Calculated properties

Formula; Symmetry; Theory; Result
V3Se2Te4; P-6m2; rVV10; volume 25.4 Å³/atom
C2CuGeMo4; No. 187; RPA@r²SCAN; formation energy 0.03 eV/atom